Computed values

[r²SCAN ΔSCF on r²SCAN+rVV10 geometries] clean (100)-oriented TiN surface, N atom (in C6H18N3Sn; bonded to 2 C and Sn) of reacted Sn(NMe2)4 (split into C6H18N3Sn (on Ti) and C2H6N (on Ti)), adsorbed at an areal density of 0.86/nm² (remark: its lab check passed, but had no case like this; other products may be lower): initial-state part of the N 1s shift (relative to the substrate's own line) = -0.32 eV
[r²SCAN ΔSCF on r²SCAN+rVV10 geometries] Ru(0001) with 1 ML of H in fcc sites, N atom (in C8H25N4Ti, which has no bond to the surface; bonded to 2 C and Ti; one of 3 alike) of reacted Ti(NMe2)4 (turned into C8H25N4Ti (with H from the slab, with no bond to the surface)), adsorbed at an areal density of 0.99/nm² (remark: not checked against measurements; other products may be lower): initial-state part of the N 1s shift (relative to N bonded to 2 C and Ti in gaseous Ti(NMe2)4, after adding the adsorbate-free surface's work function) = 2.96 eV